DFT results

According to HSE06, Fe3HoBC (P6_3/mmc) (remark: doubtful: it includes the strain energy of another functional's geometry) has an E_mix (ref. HoFe3B2 and HoFe3C2, both P6/mmm) of -7.373 meV/atom.